Calculated properties

At the rev-vdW-DF2 level, BaZn2Bi2 (No. 164) shows a density of states within about 0.4 eV of the Fermi level of 0.127 states/eV per atom.

According to GGA-PBEsol, the Ni(Fe) defect in L10 iron platinum (site fraction 1/16) has a density of states within about 0.4 eV of the Fermi level of 0.812 states/eV per atom, a spin polarisation near the Fermi level of -31.88 %, a net spin moment of the cell of 50.13 μB and a largest spin moment on one atom of 2.976 μB.

At the LDA level, the Sb(Ag) defect in hcp silver (5.56% Sb substitution) shows a density of states within about 0.4 eV of the Fermi level of 0.288 states/eV per atom.

According to SG4, the Ag(Pd) defect in ZrRhPdAu (No. 47) (site fraction 1/8) has a density of states within about 0.4 eV of the Fermi level of 0.559 states/eV per atom.

At the HSEsol level, the Zr(Nb) defect (next to 12 Al) in Ti3Nb3Al10 (No. 65) (site fraction 1/6) shows a density of states within about 0.4 eV of the Fermi level of 0.368 states/eV per atom.

At the HSE level, the Pb(Sb) defect in Y5Sb3 (No. 193) (site fraction 1/12) shows a density of states within about 0.4 eV of the Fermi level of 0.618 states/eV per atom.

According to r2SCAN+D3(BJ), the neutral O(i) defect in Hf3V2Se9Te (No. 156) (supercell size: 45 atoms) has a density of states within about 0.4 eV of the Fermi level of 0.338 states/eV per atom, a spin polarisation near the Fermi level of 63.97 %, a net spin moment of the cell of 7.975 μB and a largest spin moment on one atom of 1.756 μB.

At the HSE level, Ge substituting for Ir (site 1 of 2) in TaIr (Pmma) (1 in 12) shows a density of states within about 0.4 eV of the Fermi level of 0.584 states/eV per atom.

At the SG4 level, a neutral Ag-on-Mg antisite in Ca4MgAg3 (P4/mmm) (32-atom cell) shows a density of states within about 0.4 eV of the Fermi level of 0.719 states/eV per atom.

At the BLYP level, CSi3 (Cmme) shows a density of states within about 0.4 eV of the Fermi level of 0.135 states/eV per atom.

According to GGA-PBEsol, a neutral C interstitial in FeCo2Pt (P4mm) (32-atom cell) has a density of states within about 0.4 eV of the Fermi level of 0.993 states/eV per atom, a spin polarisation near the Fermi level of -47.04 %, a net spin moment of the cell of 48.23 μB and a largest spin moment on one atom of 2.687 μB.

According to optB88-vdW, the Ga(Si) defect (site 2 of 5) in Sn2Si5C6Ge (No. 8) (6.67% Ga substitution) has a density of states within about 0.4 eV of the Fermi level of 0.077 states/eV per atom.

At the HSE level, the neutral Va(Ni) defect in VNiP (No. 189) (supercell size: 27 atoms) shows a density of states within about 0.4 eV of the Fermi level of 0.505 states/eV per atom.

At the r²SCAN level, the B(C) defect in LaCo3CuC (No. 191) (site fraction 1/6) shows a density of states within about 0.4 eV of the Fermi level of 0.772 states/eV per atom.

According to r2SCAN+D4, the neutral v(F) defect in Fr2KAgF6 (No. 225) (supercell size: 30 atoms) has a density of states within about 0.4 eV of the Fermi level of 0.433 states/eV per atom.

According to HSE, Bi substituting for Mo in A15 Mo3Al (Pm-3n) (1 in 24) has a density of states within about 0.4 eV of the Fermi level of 0.401 states/eV per atom.

At the r²SCAN level, the Se(P) defect (5-fold site) in La2Ir2Pt2P3 (No. 119) (site fraction 1/12) shows a density of states within about 0.4 eV of the Fermi level of 0.353 states/eV per atom.

According to BEEF-vdW, the Cu(In) defect in Pd3In (No. 221) (25% Cu substitution) has a density of states within about 0.4 eV of the Fermi level of 0.893 states/eV per atom.

At the r2SCAN+SOC level, the neutral v(Ga) defect in CaIrGaAl (No. 160) (supercell size: 52 atoms) shows a density of states within about 0.4 eV of the Fermi level of 0.404 states/eV per atom.

According to LDA, RuNi2Al3 (No. 164) has a density of states within about 0.4 eV of the Fermi level of 0.513 states/eV per atom.

At the GGA-PBEsol level, NbCoAl (No. 107) shows a density of states within about 0.4 eV of the Fermi level of 0.858 states/eV per atom, a spin polarisation near the Fermi level of -0.82 % and a largest spin moment on one atom of 0.077 μB.

According to r2SCAN+SOC, Y3MoC3 (No. 63) has a density of states within about 0.4 eV of the Fermi level of 0.410 states/eV per atom.

According to vdW-DF3-opt1, L12 NbRh3 has a density of states within about 0.4 eV of the Fermi level of 0.625 states/eV per atom.

At the HSE level, Ta substituting for Zr in rock-salt ZrN (Fm-3m) (1 in 27) shows a density of states within about 0.4 eV of the Fermi level of 0.277 states/eV per atom.